{"formula": "Li₂ZrN₂", "sg": "P3̄m1, trigonal", "xc": "rev-vdW-DF2", "ρ_calc [g cm⁻³]": 4.38, "energy relative to the most stable decomposition products [meV per atom]": -112}
{"formula": "Bi₂Sc₄O₉", "sg": "P1, triclinic", "xc": "r2SCANh", "static dielectric constant ε_0": 15.8}
{"formula": "SrAu2GeS4", "sg": "I222", "xc": "AMSET (on HSE06's bands)", "electron mobility in the photodiode [cm²/(V s)]": 35.1, "hole mobility in the photodiode [cm²/(V s)]": 15.3}
{"formula": "HfPtAu", "sg": "P4/nmm, tetragonal", "case": "(001) face", "xc": "r2SCAN", "E_vac − E_F [eV]": 4.94}
{"formula": "ScFe₂Si₂", "sg": "Pbcm, orthorhombic", "case": "(100) face", "xc": "r2SCAN", "remark": "may be polar", "surface formation energy [J/m²]": 2.27}
{"formula": "BaGeSi₃O₉", "sg": "P6̄c2, hexagonal", "case": "(101̄0) face", "xc": "r2SCAN", "remark": "may be polar", "surface formation energy [J/m²]": 1.47}
{"formula": "CuZn2AlTe4", "sg": "I-42m", "xc": "r2SCAN", "optical permittivity ε_opt": 8.23, "lowest optical phonon frequency at Γ [cm^-1]": 60, "max. Gamma-point phonon frequency (incl. LO/TO splitting) [cm^-1]": 317}
{"formula": "BaPbO3", "sg": "Imma", "case": "gap: own, wavelength: 589, thickness: 500", "xc": "r2SCAN with independent particles and r2SCAN0's gap, at long wavelengths", "index of refraction n(λ → ∞) at the independent-particle level": 2.342, "Δn(ω→0) in the IPA": 0.035}
{"formula": "CrNiAs₂", "sg": "P3̄m1, trigonal", "xc": "r2SCAN", "modulus of elasticity in shear [GPa]": 58, "Young's modulus (Y) [GPa]": 148}
{"formula": "Na2ZnIn3", "sg": "Cm", "case": "(31-2) surface", "xc": "r2SCAN", "surface formation energy [J/m²]": 0.49}
{"formula": "BaPd₄Tl₂", "sg": "I4/mcm, tetragonal", "xc": "r2SCAN", "magnetic moment [μ_B/atom]": 0.00}
{"formula": "Cu₂InGaSeS₃", "sg": "P1, triclinic", "xc": "Boltzmann equation in r2SCAN", "r2SCAN BTE coherent share of κ_lat at room temperature [%]": 1.54, "κ_ph anisotropy ratio (max/min, 300 K, r2SCAN-BTE)": 1.20, "κ_lat along the lowest-conductivity axis (T = 300 K, BTE, r²SCAN) [W/(m·K)]": 6.10, "mean fractional phonon linewidth at room temperature from r²SCAN Boltzmann transport calculations [%]": 2.46, "BTE-calculated mean phonon thermal conductivity κ_ph at room temperature using the r²SCAN functional [W/(m·K)]": 6.58}
{"formula": "Sr₂NiUO₆", "sg": "P2₁/c, monoclinic", "xc": "r2SCAN+U", "remark": "the magnetic order is undecided", "magnetic moment [μ_B/atom]": 0.00}
{"formula": "monoclinic ZrO2", "sg": "P21/c", "xc": "HSE06 with independent particles", "Abbe number from the HSE06 band structure": 41.7, "ion-clamped IPA dielectric constant computed on HSE06 bands": 4.27, "HSE06 absorption coefficient at 248 nm [per μm]": 0, "experiment": "ZrO2 (phase not stated): electronic permittivity = 4.8 (refractive index squared)"}
{"formula": "KTa₂Se₄", "sg": "Pm, monoclinic", "xc": "PBEsol", "heat of formation [eV/atom]": -0.92}
{"formula": "K₂C₂O₄", "sg": "Pbam, orthorhombic", "xc": "r2SCAN", "modulus of elasticity in shear [GPa]": 12, "Young's modulus (Y) [GPa]": 32}
{"formula": "Y₂VO₅", "sg": "C2/c, monoclinic", "xc": "r2SCAN+U, with HSE06's ε∞", "max. Gamma-point phonon frequency (incl. LO/TO splitting) [cm^-1]": 880, "maximum principal refractive index n_max": 2.00}
{"formula": "Ag2HgSiO4", "sg": "Fmm2", "xc": "HSE06 with spin-orbit coupling", "HSE06+SOC band gap [eV]": 1.05}
{"formula": "Ni₃Pt₂B₂", "sg": "C2/c, monoclinic", "xc": "r2SCAN, from the optical spectrum", "ħω_p (Drude) [eV]": 3.20}
{"formula": "Fe₂Co₃Si", "sg": "P3̄m1, trigonal", "xc": "r2SCAN", "ρ_calc [g cm⁻³]": 7.85, "energy relative to the most stable decomposition products [meV per atom]": 15, "atomisation energy per atom [eV/atom]": 5.03, "total density of states (TDOS) at E_F [per eV per atom]": 0.22}
{"formula": "Zn₂AlO₂N", "sg": "Pca2₁, orthorhombic", "case": "wavelength: 405, thickness: 400, diameter: 20, bias: 0.8, gap: HSE06, bands: semilocal", "xc": "a photodiode's simulation (drift-diffusion, with HSE06's gap and AMSET on r2SCAN's bands)", "quantum efficiency η at λ = 405 nm [%]": 0.00, "product of 3 dB bandwidth and QE [GHz]": 0.00}
{"formula": "ilmenite-type CuVO₃", "sg": "R3̄, rhombohedral", "xc": "Boltzmann equation in r2SCAN", "r2SCAN BTE coherent share of κ_lat at room temperature [%]": 12.71, "κ_ph anisotropy ratio (max/min, 300 K, r2SCAN-BTE)": 1.71, "κ_lat along the lowest-conductivity axis (T = 300 K, BTE, r²SCAN) [W/(m·K)]": 2.76, "mean fractional phonon linewidth at room temperature from r²SCAN Boltzmann transport calculations [%]": 3.83, "lattice thermal conductivity (κ_xx + κ_yy + κ_zz)/3 at room temperature in r2SCAN [W/(m·K)]": 4.07}
{"formula": "NaAlSe₂", "sg": "I4/mcm, tetragonal", "xc": "TASK", "theoretical TASK lowest direct band gap minus fundamental band gap [eV]": 0.27}
{"formula": "ZrAs₂", "sg": "Pnma, orthorhombic", "xc": "r2SCAN", "r2SCAN-calculated λ × mean-squared phonon energy [meV²]": 66, "logarithmic average phonon frequency ω_log [meV]": 18.8}